DFT results

hexagonal SrAg₅ [P6/mmm, #191], in the SrMg₅ lattice
functional: AM05
density of states within about 0.2 eV of the Fermi energy: 0.411 states/eV per atom

tetragonal MoAlN₂ [I4₁/amd, #141]
functional: PET-OMat-S (machine-learned potential)
stiffness matrix element C11: 418.4 GPa
stiffness matrix element C12: 236.9 GPa
stiffness matrix element C13: 109.5 GPa
stiffness matrix element C33: 665.9 GPa
stiffness matrix element C44: -328.3 GPa

monoclinic Hg₃In₃As₂PSe₃ [Cm, #8], (010)-plane biaxial strain: +3%
functional: GGA-PBEsol
remark: without LO-TO splitting
highest optical phonon frequency at Γ: 300 1/cm

NaInS2 [R3m], on the lattice of NaScS2
functional: MS2
calculated band-gap energy: 2.29 eV
experiment: unstrained NaInS2 (R-3m): band gap = 2.3 eV

CdAu2Al [Cm]
functional: GGA-PBEsol
remark: without LO-TO splitting
highest optical phonon frequency at Γ: 233 1/cm

trigonal AlB₂As₂Sb [P3m1, #156]
functional: HISS
volume per atom: 17.9 A^3/atom

cubic BeZn₃Se₄ [P4̄3m, #215]
functional: GGA-PBEsol
volume per atom: 20.9 A^3/atom

MgGeTe2 [P63mc]
functional: r2SCAN+rVV10
softest optical mode frequency at q = 0 (negative if unstable): 10.01 1/cm

tetragonal VAu₃Cu₂ [P4/mmm, #123]
functional: HSE06
remark: not the ground state; doubtful
heat of formation: -0.01 eV atom⁻¹

cubic Rh₂CuPb [Fm3̄m, #225]
functional: HSE06
softest optical mode frequency at q = 0 (negative if unstable): 160.8 1/cm

monoclinic SrCaO₄ [C2, #5], (001)-plane biaxial strain: +1.5%
functional: PET-OMat-S (machine-learned potential)
remark: without LO-TO splitting
highest optical phonon frequency at Γ: 827 1/cm

tetragonal Ti₂Pt₂InSb [I4̄2d, #122]
functional: GGA-PBEsol
bulk elastic modulus: 148 GPa

TiAuIn2 [P4/mmm]
functional: HSE06
stiffness matrix element C13: 83.82 GPa
stiffness matrix element C33: 163.1 GPa
stiffness matrix element C44: 48.05 GPa
polycrystalline Poisson's ratio ν (Hill average): 0.326
longitudinal sound velocity v_l (polycrystalline): 4.008 km s⁻¹
isotropic aggregate V_S: 2.038 km s⁻¹

orthorhombic Hf₂PdSi₂ [Immm, #71]
functional: HSE06
remark: without LO-TO splitting
highest optical phonon frequency at Γ: 458 1/cm

tetragonal CaLa [P4/nmm, #129]
functional: HSE06
remark: doubtful
average band velocity magnitude at E_F: 2.209 10⁵ m/s

trigonal Sn₂SSe₃ [P3̄m1, #164], in the Pt₂SSe₃ lattice
functional: rVV10
density of states within about 0.4 eV of the Fermi energy: 0.244 states/eV per atom

rhombohedral YGaCO [R3̄m, #166]
functional: GGA-PBEsol
calculated lowest direct bandgap: 1.696 eV

monoclinic Mg₃CdS₃Se [Cm, #8]
functional: TASK
conduction-band effective mass: 0.31 m0

LiAgAlGaS4 [I-4]
functional: LDA
remark: doubtful
harmonic mean of the directional hole effective masses: 1.199 m0

monoclinic ScIn₂AlO₆ [C2/m, #12]
functional: GGA-PBEsol
bulk elastic modulus: 179 GPa

orthorhombic CaGeO₃ perovskite, uniaxial strain ∥ [001]: +1%, transverse dimensions constant
functional: r²SCAN
average nearest-neighbor distance: 1.989 Å
shortest O–X distance (X in the first shell): 1.898 Å
maximum first-shell O–neighbour separation r_max: 1.915 Å

Hf3Ge3N8 [R-3m], -1.5% biaxial strain in the (11-20) plane
functional: GGA-PBEsol
remark: without LO-TO splitting
highest optical phonon frequency at Γ: 859 1/cm

tetragonal Sr₂GeO₄ [I4/mmm, #139], (001)-plane biaxial strain: +0.5%
functional: r²SCAN
ε_zz (z normal to the (001) plane): -0.332 %

tetragonal Sc₅Co₄Ni [P4/mmm, #123], uniaxial strain ∥ [100]: +2.4%, transverse dimensions constant
functional: GGA-PBEsol
density of states within about 0.2 eV of the Fermi energy: 0.535 states/eV per atom
spin polarization near E_F: 22.26 %
highest spin magnetic moment among all atomic sites: 0.464 μB
strain energy per atom: 4.338 meV per atom
longitudinal stress in uniaxial tension (+) or compression (−): 4.034 GPa